## skutterudite Co2Ge3Se3
r2SCAN results
Co 3d orbital occupancy per atom: 7.9
Co 3d-band center vs. VBM (occupied states): -1.88 eV
Ge 4s orbital occupancy per atom: 1.6
Ge 4s-band center vs. VBM (occupied states): -8.23 eV
Ge 4p orbital occupancy per atom: 2.4
Ge 4p-band center vs. VBM (occupied states): -3.64 eV

## Y5PtCu2 (space group I4/mcm, No. 140)
r2SCAN results
mean net atomic charge of Y from Bader analysis: 1.35 e
mean net atomic charge of Pt from Bader analysis: -3.16 e
mean net atomic charge of Cu from Bader analysis: -1.79 e

## Sr2CuAgN (space group P4/mmm)
r2SCAN results
calculated band-gap energy: 0.00 eV

## Bi3InS6 (space group Cmc21, No. 36)
r²SCAN+rVV10 results
energy separation between the two highest valence bands: 0.00 eV

## C14 SrMg2
r2SCAN results
Sr-site Vzz: 1.36 ×10²¹ V/m²
strontium electric field gradient (EFG) asymmetry parameter: 0.00
absolute value of eQV_zz/h at the strontium nucleus: 10.1 MHz
highest-frequency Sr NQR line: 1.68 MHz

## Ag2SbAsS4 (space group Imma, No. 74)
r2SCAN results
N(EF): 0.027 per eV per atom

## V6O11F (space group P1, No. 1)
HSE06 results
calculated band-gap energy: 1.44 eV

## Pd2InSn2 (space group Pmmn, No. 59)
r2SCAN results
plasma frequency ωp: 5.47 eV
Fermi velocity vF (rms): 8.72 ×10⁵ m/s
ρλ: 15.0 ×10⁻¹⁶ Ω m²
minimum plasma energy ħω_p: 4.22 eV
maximum Drude plasma frequency: 5.99 eV
resistivity–mean free path product along the best axis: 12.7 ×10⁻¹⁶ Ω m²

## Sr2SiSe2S2 (space group P21/m, No. 11)
r²SCAN+rVV10 results
electron effective mass: 0.66 mₑ

## La2MgS4 (space group Pnma)
HSE06 results
calculated Eg^dir: 3.71 eV
calculated band gap in the presence of spin-orbit coupling: 3.70 eV

## LaNi2GaSb (space group P4/nmm, No. 129)
r2SCAN results
mean net atomic charge of La from Bader analysis: 1.53 e
mean net atomic charge of Ni from Bader analysis: -0.47 e
mean net atomic charge of Ga from Bader analysis: -0.10 e
mean net atomic charge of Sb from Bader analysis: -0.48 e

## Hf3NiSi3 (space group C2/m, No. 12)
r2SCAN results
C_abs/V of a small sphere in water (400–700 nm): 13 μm²/μm³
C_abs/V of a small sphere in water (700–1350 nm): 5.0 μm²/μm³